Formula	Space group	Case	Theory	Remark	Result	experiment
trigonal Sn2Si6C7Ge	P3m1	-	PBEsol	-	lattice constant a 3.259 Å; cell length c 22.11 Å	-
Ge2S3Se	-	arsenic replacing selenium (As_Se) in a sheet, 1 of 6 replaced	PBEsol	doubtful	work function Φ 5.41 eV	-
W2S3O3	Fmmm	-	r²SCAN	doubtful: the cell and its end members may not have kept one structure	E_mix (ref. WO3 and WS3, both Pm-3m) 69.97 meV atom⁻¹	-
hexagonal PdBaNaH3	P6_3/mmc	strontium replacing sodium (Sr_Na), 1 of 6 replaced	PBE	-	substitution energy -0.02 eV	-
wurtzite AlAs	-	-	PBE	-	lattice constant a 4.047 Å; cell length c 6.651 Å; calculated density 3.588 g/cm^3; average nearest-neighbour interatomic distance 2.481 Å; mean bond length at the As site for 4-fold coordination 2.483 Å	AlAs (F-43m): density 3.7 g/cm³
trigonal AlGa3In4N8	P3m1	neutral indium-site vacancy (V_In) (site 2 of 4), 48-atom cell, chemical potentials of the pure elements	MACE-MPA-0 (machine-learned potential)	-	defect formation enthalpy ΔHf 5.39 eV	-
monoclinic HfZnNa2O4 (010) surface	C2/m	film thickness 7.8 Å	PBEsol	-	surface energy γ 1.54 J/m^2	-
alpha-NiS	-	-	PBEsol	-	N(E) within ~0.2 eV of EF 0.612 states/eV per atom; average band velocity magnitude at EF 3.641 10⁵ m/s	-
trigonal Al2GaSb3	P3m1	mercury replacing aluminum (Hg_Al) (site 1 of 2), 1 of 8 replaced	PET-OMat-S (machine-learned potential)	-	substitution energy 0.84 eV	-
orthorhombic Pd2ZnMn (110) surface	Pmmm	film thickness 9.0 Å	PBE	-	N(E) within ~0.2 eV of EF 0.398 states/eV per atom; spin polarization near EF -16.03 %; maximum local spin moment 3.940 μ_B	-
Al	-	-	LAK	-	N(E) within ~0.4 eV of EF 0.374 states/eV per atom	-
4H-Ag (0001) surface	-	film thickness 16.3 Å	PET-OMAD-S (machine-learned potential)	-	surface energy γ 0.97 J/m^2	Ag (Fm-3m): mean surface energy 1.14 J/m²
wurtzite ZnS	P63mc	(10-10) surface, 13.1 Å film	LDA	-	EA 3.74 eV	ZnS (phase not stated): electron affinity 3.82 eV (300 K)
orthorhombic Nb2AsP	Imm2	silicon replacing phosphorus (Si_P), 1 of 9 replaced	PBE	doubtful: the average over energy may be far from the value at the Fermi level itself, and can even change the other way	N(E) within ~0.4 eV of EF 0.328 states/eV per atom	-
monoclinic Sn2GeSi7	Cm	neutral antisite germanium on the tin sublattice (Ge_Sn) (next to 1 Ge and 3 Si), 30 atoms/cell	r²SCAN+rVV10	-	N(E) within ~0.4 eV of EF 0.060 states/eV per atom	-
monoclinic Zn3HgS4 (010) surface	Cm	film thickness 9.6 Å	LAK	doubtful: it includes the strain energy of another functional's geometry	surface energy γ 0.40 J/m^2	-
Si3CGe2	I-4m2	P substituting for C, 1 in 5	PBEsol	-	N(E) within ~0.4 eV of EF 0.159 states/eV per atom	-
Li2Ca	-	thin film exposing the (10-10) face, approx. thickness 11 Å, Ba instead of the outermost Ca	BLYP	-	work function Φ 1.97 eV	-
C49 HfGe2 (010) surface	-	film thickness 14.7 Å	PBEsol	-	work function Φ 4.29 eV	-
monoclinic NiPtCo (001) surface	P2/m	film thickness 12.8 Å	vdW-DF-cx	-	total magnetic moment per atom 0.97 μB/atom	-
ZrWTi2C4	R-3m	(11-20) surface, 4.7 Å film	r²SCAN+rVV10	-	N(E) within ~0.2 eV of EF 0.470 states/eV per atom	-
monoclinic NbOBrI	C2	two-dimensional structure, 2-layer slab	HSE06	-	EA 4.22 eV	-
orthorhombic Al3P2As	Imm2	-	LDA	-	static εr 10.8	-
NiFe2O3	-	thin film exposing the (001) face, approx. thickness 13 Å, Co instead of the outermost Fe	PBEsol	-	work function Φ 3.88 eV	-